Computed values

Q: What does r²SCAN give for MgCdGe2P4 (I-4)?
A: The calculated density is 3.793 g/cm^3, the mean nearest-neighbour (NN) spacing is 2.387 Å, the lattice parameter a is 5.756 Å, the c-axis length is 10.72 Å, the avg. distance from Mg to its 4 NNs is 2.529 Å and the avg. distance from Cd to its 4 NNs is 2.571 Å.

Q: What does r²SCAN give for W2CuPt (P4/mmm)?
A: The calculated density is 17.84 g/cm^3, the mean nearest-neighbour (NN) spacing is 2.661 Å, the lattice parameter a is 3.763 Å, the c-axis length is 4.118 Å and the mean bond length between the Cu site and its 12 nearest neighbours is 2.746 Å.

As measured, BaZrO3 (Pm-3m) has a density of 6.26 g/cm³ (pycnometry).
Q: What does GGA-PBEsol give for BZO (BaZrO3) (R-3c, #167)?
A: The calculated density is 6.294 g/cm^3, the mean nearest-neighbour (NN) spacing is 2.236 Å, the lattice parameter a is 5.914 Å, the c-axis length is 14.45 Å and the mean bond length between the Ba site and its 6 nearest neighbours is 2.877 Å.

Q: What does r²SCAN give for LaPtBiO6 (P312, #149)?
A: The calculated density is 8.056 g/cm^3, the mean nearest-neighbour (NN) spacing is 2.066 Å, the lattice parameter a is 5.424 Å, the c-axis length is 5.169 Å and the mean bond length between the Bi site and its 6 nearest neighbours is 2.134 Å.

Q: What does HSE06+D3 give for NaInP2Se3S3 (P1, #1)?
A: The calculated density is 3.631 g/cm^3, the mean nearest-neighbour (NN) spacing is 2.215 Å, the lattice parameter a is 6.372 Å, the cell parameter along the b axis is 6.415 Å, the c-axis length is 7.103 Å and the mean bond length between the In site and its 6 nearest neighbours is 2.713 Å.

Q: What does HSE06+D3 give for ordered Al0.75Ga0.25Se0.5S0.5 (Pm, #6)?
A: The calculated density is 3.281 g/cm^3, the mean nearest-neighbour (NN) spacing is 2.342 Å, the lattice parameter a is 6.327 Å, the cell parameter along the b axis is 3.659 Å, the c-axis length is 8.396 Å and the β (conventional cell) is 104.0 °.

Q: What does r²SCAN give for Fe3In (Pm-3m, #221)?
A: The calculated density is 8.447 g/cm^3, the mean nearest-neighbour (NN) spacing is 2.697 Å, the lattice parameter a is 3.815 Å and the mean bond length between the In site and its 12 nearest neighbours is 2.697 Å.

Q: What does r²SCAN give for Hf3Ga (Pm-3n, #223)?
A: The calculated density is 12.59 g/cm^3, the mean nearest-neighbour (NN) spacing is 2.793 Å, the lattice parameter a is 5.425 Å and the mean bond length between the Hf site and its 14 nearest neighbours is 3.152 Å.

Task: estimate the r²SCAN result for NiAlIn (F-43m, #216).
Answer: calculated density 6.434 g/cm^3, mean nearest-neighbour (NN) spacing 2.561 Å, avg. distance from In to its 4 NNs 2.561 Å and avg. distance from Al to its 4 NNs 2.561 Å

Task: estimate the r²SCAN result for TaNb2Mo3 (P4/mmm).
Answer: calculated density 10.88 g/cm^3, mean nearest-neighbour (NN) spacing 2.785 Å, lattice parameter a 3.217 Å, c-axis length 9.653 Å and mean bond length between the Nb site and its 8 nearest neighbours 2.786 Å

Q: What does r²SCAN give for ordered Cu2Si0.5Ge0.5Te3 (Cm, #8)?
A: The calculated density is 5.867 g/cm^3, the mean nearest-neighbour (NN) spacing is 2.548 Å, the lattice parameter a is 7.290 Å, the cell parameter along the b axis is 12.58 Å, the c-axis length is 7.290 Å and the β (conventional cell) is 108.4 °.

Task: estimate the r2SCAN+rVV10 result for ordered ZrSe1.5Te0.5 (P-6m2, #187).
Answer: calculated density 5.622 g/cm^3, mean nearest-neighbour (NN) spacing 2.764 Å, lattice parameter a 3.747 Å, c-axis length 26.57 Å and mean bond length between the Zr site and its 6 nearest neighbours 2.765 Å

Task: estimate the GGA-PBEsol result for half-Heusler TiCoSb (F-43m) (+0.8% biaxial strain in the (001) plane).
Answer: calculated density 7.628 g/cm^3, mean nearest-neighbour (NN) spacing 2.528 Å, shortest bond length from Ti to its first coordination sphere 2.528 Å, longest center-to-vertex distance in the Ti coordination polyhedron 2.528 Å and relative change in the (001) interplanar spacing -0.505 %

Q: What does r²SCAN give for Ra3CaO4 (Cmmm)?
A: The calculated density is 7.704 g/cm^3, the mean nearest-neighbour (NN) spacing is 2.651 Å, the lattice parameter a is 7.806 Å, the cell parameter along the b axis is 11.00 Å, the c-axis length is 3.925 Å and the mean bond length between the Ca site and its 6 nearest neighbours is 2.627 Å.

Measurements on unstrained Na (bcc, Im-3m) find a density of 0.97 g/cm³.
Q: What does r²SCAN give for body-centered cubic sodium (biaxial ε_∥ = -0.75%, (111) plane) (remark: doubtful: the k-mesh, or the interpolation on it, may be too coarse)?
A: The calculated density is 1.021 g/cm^3, the longest center-to-vertex distance in the Na coordination polyhedron is 3.683 Å and the relative change in the (111) interplanar spacing is 0.648 %.

Q: What does r²SCAN give for CaLaPtCu (Amm2, #38)?
A: The calculated density is 7.484 g/cm^3, the mean nearest-neighbour (NN) spacing is 2.869 Å, the lattice parameter a is 4.313 Å, the cell parameter along the b axis is 4.083 Å, the c-axis length is 11.03 Å and the mean bond length between the Pt site and its 9 nearest neighbours is 2.994 Å.